initially unpassivated nickel (100) surface with hydrogen adsorbed to an areal density of 8.3 atoms/nm², reaction 1/2 H2(g) → H(surface), 0.96 nm² supercell by rev-vdW-DF2//r²SCAN+rVV10 (remark: r2SCAN+rVV10 missed its lab check; its electronic state is in doubt) → mean differential reaction energy over the range from zero to this coverage -0.52 eV, mean reaction energy between 4.2 nm⁻² and this coverage -0.56 eV
initially unpassivated copper (110) surface with oxygen adsorbed to an areal density of 16.7 atoms/nm², reaction H2O(g) → O(surface) + H2(g), 0.72 nm² supercell by rev-vdW-DF2//r²SCAN+rVV10 (remark: r2SCAN+rVV10 missed its lab check; a rebuilt layer, which a real surface needn't reach; r2SCAN+rVV10's magnetism here may be an artefact) → mean differential reaction energy over the range from zero to this coverage 0.93 eV
initially bare InP(110), after adsorbing 2.0 HCl per nm², reaction HCl(g) → HCl(surface, split or whole), 1.47 nm² cell by HSE06//r²SCAN+rVV10 (remark: r2SCAN+rVV10 missed its lab check on metals) → mean differential reaction energy over the range from zero to this coverage -1.41 eV, mean reaction energy between 0.7 nm⁻² and this coverage -1.47 eV
hydroxylated wurtzite ZnO(0001) with 5.6 nm⁻² bridging OH, dosed to an adsorbed HF coverage of 3.7 nm⁻², reaction HF(g) → HF(surface, split or whole), 1.08 nm² supercell by HSE06//r²SCAN+rVV10 (remark: not checked against measurements; a rebuilt layer, which a real surface needn't reach; the polar slab has an unscreened field) → mean differential reaction energy over the range from zero to this coverage -1.52 eV, mean reaction energy between 1.9 nm⁻² and this coverage -1.40 eV
otherwise bare amorphous Al₂O₃ slab carrying 2.7 adsorbed HCl per nm², reaction HCl(g) → HCl(surface, split or whole), 1.11 nm² supercell by RPA@PBEsol//r²SCAN+rVV10 (remark: not checked against measurements; a rebuilt layer, which a real surface needn't reach; one patch of a glass that a learned potential made) → mean differential reaction energy over the range from zero to this coverage -1.83 eV
rearranged bare monoclinic HfO₂(001) after adsorption of 8.5 HBr/nm², reaction HBr(g) → HBr(surface, split or whole), 1.05 nm² supercell by r²SCAN+rVV10 (remark: not checked against measurements; a rebuilt layer, which a real surface needn't reach) → mean differential reaction energy over the range from zero to this coverage -1.46 eV, mean reaction energy between 5.7 nm⁻² and this coverage -0.81 eV
TiN(111), with a full layer of O in the places of the next N, after adsorbing 12.9 Cl per nm², reaction 1/2 Cl2(g) → Cl(surface), 0.93 nm² cell by r²SCAN+rVV10 (remark: not checked against measurements; a rebuilt layer, which a real surface needn't reach) → mean differential reaction energy over the range from zero to this coverage -1.39 eV, mean reaction energy between 9.7 nm⁻² and this coverage -0.85 eV
4H-SiC(0001), with one H on each top Si atom, after replacing 6.1 H per nm² by F, reaction H(surface) + HF(g) → F(surface) + H2(g), 0.98 nm² supercell by rev-vdW-DF2//r²SCAN+rVV10 (remark: r2SCAN+rVV10 missed its lab check on metals; on the hexagonally stacked one of this polytype's two terraces) → mean differential reaction energy over the range from zero to this coverage -1.26 eV, mean reaction energy between 3.1 nm⁻² and this coverage -1.24 eV
initially unpassivated platinum (111) surface with bromine adsorbed to an areal density of 3.7 atoms/nm², reaction 1/2 Br2(g) → Br(surface), 0.80 nm² supercell by RPBE//r²SCAN+rVV10 (remark: r2SCAN+rVV10 missed its lab check; r2SCAN+rVV10's magnetism here may be an artefact) → mean differential reaction energy over the range from zero to this coverage -0.85 eV, mean reaction energy between 1.2 nm⁻² and this coverage -0.80 eV
F adsorbed on clean Si(100)-p(2×2) with tilted dimers, 10.2 atoms/nm², reaction F(g) → F(surface), 1.18 nm² supercell by RPBE//r²SCAN+rVV10 (remark: r2SCAN+rVV10 missed its lab check on metals; a rebuilt layer, which a real surface needn't reach) → mean differential reaction energy over the range from zero to this coverage -5.11 eV
initially bare MgO(100), after replacing 5.7 O per nm² by 2 Cl each, reaction O(surface) + 2 HCl(g) → 2 Cl(surface) + H2O(g), 1.41 nm² cell by HSE06//r²SCAN+rVV10 (remark: not checked against measurements; a rebuilt layer, which a real surface needn't reach) → mean differential reaction energy over the range from zero to this coverage -0.92 eV, mean reaction energy between 2.8 nm⁻² and this coverage -0.78 eV
Si0.5Ge0.5(100)-(2×1), with one Cl on each dimer atom, after replacing 6.5 Cl per nm² by F, reaction Cl(surface) + HF(g) → F(surface) + HCl(g), 1.23 nm² cell by rev-vdW-DF2//r²SCAN+rVV10 (remark: r2SCAN+rVV10 missed its lab check on metals; a rebuilt layer, which a real surface needn't reach; one random arrangement of the alloy) → mean differential reaction energy over the range from zero to this coverage -0.15 eV, mean reaction energy between 4.9 nm⁻² and this coverage -0.23 eV